DFT results

When oxygen vacancy in amorphous In–Ga–Zn–O (In:Ga:Zn = 1:2:1) (site-averaged, N = 4, O-site neighbors: 1 In, 1 Ga, 1 Zn) is calculated with hybrid DFT (HSE06) (remark: a learned potential made the glass; probably too shallow; leaves out levels buried in the valence band), the position of the filled Kohn-Sham defect state relative to the CBM, q = 0 is -1.86 eV.
We ran r2SCAN+rVV10 on the etch step (*Ge)(*Si)SiCl2 + HCl(g) → (*Ge)SiCl3 + *SiH (HCl breaking the Si-Si back bond; once the site has reacted with 1 Cl2; Ge in place of one of the site's Si neighbours) on (2×1) Si(100) with one chlorine atom chemisorbed on each atom of the surface dimers (in-plane cell area of 1.18 nm²) (remark: includes the strain of a crowded layer; its k-points omit Γ, so the gap may be too wide) and found that its calculated thin-slab energy gap before the reaction step, taking surface states into account is 1.49 eV and its calculated HOMO–LUMO gap of the thin slab after the step (including surface states, any gaseous product removed) is 1.64 eV.
When the acid dissociation [Zn(OH)₂(H₂O)₃] ⇌ [Zn(OH)₃(H₂O)]⁻ + H₂O + H⁺ in aqueous solution is calculated with DLPNO-CCSD(T)/CBS//B3LYP-D4 plus ωB97M-V/SMD solvation with no outer waters and a literature proton hydration energy (remark: the same calculation in ωB97M-V/SMD missed its lab check; the method's mean absolute error on like measurements is 4.4 log units), the −log K_a at 25 °C is 10.0.
We ran r2SCAN+rVV10 on layered hexagonal phase of AlN with an indium cation fraction of 33.3%, constrained to stay flat (in-plane cell vectors of the wurtzite phase's (0001) plane scaled by +1% biaxial strain, one special quasi-random Al₃₂In₁₆N₄₈ cell) (remark: not checked against measurements) and found that its energy above the wurtzite film is 457.1 meV per formula unit.
When a parallel bilayer of PtSe2 on HfSe2 in AbC CaB stacking (stacking sequence read from the bottom up, capital letters denote anions, lattice-matched by strain) is calculated with r2SCAN+rVV10 (remark: not checked against measurements), the total energy relative to the AbC AbC-stacked bilayer is 89.87 meV per unit cell, the interlayer distance between facing atomic planes is 3.757 angstrom and the potential step (top vacuum minus bottom vacuum) is 64.9 mV.
When a Cl atom (bonded to Ta; Cl-Ta 2.44 Å) of intact adsorbed TaCl5 on bare, unpassivated (0001) surface of the α polymorph of Al₂O₃ (surface concentration Γ = 0.73 nm⁻²) is calculated with r2SCAN ΔSCF on r2SCAN+rVV10 geometries (remark: not checked against measurements), the Cl 2p3/2 core-level shift relative to Cl bonded to Ta in gas-phase TaCl₅ (heavy-atom neighbor at 2.27 Å) is -3.43 eV, the initial-state part of the Cl 2p3/2 shift (relative to Cl bonded to Ta in gaseous TaCl5, 2.27 Å from its heavy neighbour) is -2.42 eV and the final-state (screening) part of the Cl 2p3/2 shift (relative to Cl bonded to Ta in gaseous TaCl5, 2.27 Å from its heavy neighbour) is -1.01 eV.
We ran transition-state theory on HSE06-D3(BJ)//r2SCAN+rVV10 on tricarbonyl(trimethylenemethane)ruthenium adsorbed on a full inhibitor layer of trimethoxy(propyl)silane (bound by Si(nPr)(OMe)3 + H* → SiC5H13O2* + CH4O; 2.8 per nm²) on amorphous SiO₂ with 4.1 OH/nm² (in-plane cell area 1.45 nm², pressure of the gas 10 Pa) (remark: not checked against measurements; one patch of a glass that a learned potential made; the slab has a lower form; with estimated vibrations) and found that its log₁₀ of the equilibrium fractional surface coverage of the undissociated molecule at 250 °C, reactions excluded is -10.1.
When oxygen vacancy (V_O) close to the interface between amorphous Al₂O₃ and amorphous In₃GaZn₂O₈ (depth in a-Al₂O₃ = 0.4 Å, relative to interface 1) is calculated with TASK (remark: one site in one model; one charge is only metastable; the same calculation in HSE06 missed its lab check), the defect level (+1/0) above E_V of a-In₃GaZn₂O₈ is 2.08 eV.
When an O vacancy near the interface of Al2O3 on 4H-SiC(0001) (5.3 Å into the amorphous Al2O3 from interface 2, the C face, (000-1), of 4H-SiC against Al2O3, at a site bonded to 3 Al) is calculated with TASK (remark: one site in one model; not converged with the cell's size; a lower structure may be missing; the same calculation in HSE06 missed its lab check), the effective U for charge state +1 is -0.66 eV.
We ran PW6B95-D3(BJ)//ωB97X-D3(BJ) on the reactant complex of the gas-phase protolysis MoO2Br2 + N2H4 → MoO2(NH2NH)Br + HBr (singlet) (remark: not checked against measurements) and found that its enthalpy change from the free reactants at 298 K is -76.5 kJ mol⁻¹.
When the reaction cyclo[CCHCHCHCH]* → CHCHCHCHC* on Ru(10-15) is calculated with optB88-vdW//rev-vdW-DF2 (remark: not checked against measurements), the ΔE_r (each adsorbed species calculated separately) is -0.05 eV.
When amorphous Sc20Al80 (melt-quenched) is calculated with LDA on PBEsol geometries (remark: a learned potential made the glass), the DOS at the Fermi level is 0.51 states/(eV atom).
We ran B3LYP-D4/C-PCM with no outer waters on [CrF₃(OH)(H₂O)₂]⁻(aq) (octahedral quartet, three unpaired electrons) and found that its O–H bond length for the most positively charged H is 0.972 angstrom, its ZPE is 177.6 kJ mol⁻¹ and its number of atoms directly bonded to the chromium atom is 6.
We ran r2SCAN+rVV10 on a Cl atom (in Cl3MoO; bonded to Mo, and to Cu of the surface) of reacted MoOCl4 (split into Cl3MoO (on Cu) and Cl (on Cu)) on uncovered (111) face of copper (surface concentration Γ = 1.14 nm⁻²) (remark: other products may be lower) and found that its d_Cl-Mo is 2.40 angstrom, its Cl–Cu bond length to the surface is 2.33 angstrom and its height h above the top non-H atom of the adsorbate-free slab is 2.4 angstrom.
We ran ωB97M-V//ωB97X-D3(BJ) on the gas-phase dissociation AlEt2Cl⁺ → AlEt2⁺ + Cl (remark: not checked against measurements) and found that its energy change on dissociation at 0 K is 2.48 eV.
We ran DFT (PBEsol) on Oᵢ in gold (Au) (in the lowest-lying minimum on its diffusion path) (remark: this method missed its lab check) and found that its V_rel is 13.9 Å^3.